Calculated properties

At the DFT-PBE level, Li3FeN2 (space group Ibam) shows an enthalpy of formation of -0.42 eV atom⁻¹.

At the DFT-PBEsol level, InAlN2 (space group Cm) shows an enthalpy of formation of -0.67 eV atom⁻¹.

At the DFT-PBEsol level, Ta3Te2Se (space group P-6m2) shows an enthalpy of formation of 0.00 eV atom⁻¹.

At the SevenNet-0 (machine-learned potential) level, KScTi2O6 (space group I-42m) shows an enthalpy of formation of -2.91 eV atom⁻¹.

At the DFT-PBEsol level, CsCl-type MgPd (space group Pm-3m) shows an enthalpy of formation of -0.70 eV atom⁻¹.

At the MACE-MPA-0 (machine-learned potential) level, Fe2Pt3Ni3 (space group Cmmm) shows an enthalpy of formation of -0.18 eV atom⁻¹.

According to PBE+D3(BJ), Sn3ZnO4 (space group P4mm) has an enthalpy of formation of -1.26 eV atom⁻¹.

At the DFT-PBE level, CsYMoWO8 (space group P3m1) shows an enthalpy of formation of -2.54 eV atom⁻¹.

According to DFT-PBEsol, CsNC (space group Amm2) has an enthalpy of formation of -0.22 eV atom⁻¹. In experiments on CsNC (Pm-3m), the formation enthalpy is -121 kJ/mol (298.15 K).

At the MACE-MPA-0 (machine-learned potential) level, MgZnO2 (space group F-43m) shows an enthalpy of formation of -2.16 eV atom⁻¹.

According to DFT-PBE, Ni3Sn2Bi2 (space group Cm) has an enthalpy of formation of -0.01 eV atom⁻¹.

At the DFT-PBE level, ordered Hf0.5Zr1.5CrN3 (space group P-3m1) shows an enthalpy of formation of -1.03 eV atom⁻¹.